First-principles data

## AgCsF5 (C2/m)
PBEsol results
volume: 18.0 Å³ per atom

## Sn2S3Te (P-3m1), +1% biaxial strain in the (0001) plane
r²SCAN+D3(BJ) results
total energy per atom referenced to zero strain: 2.098 meV per atom
average in-plane stress (tensile positive): 1.288 GPa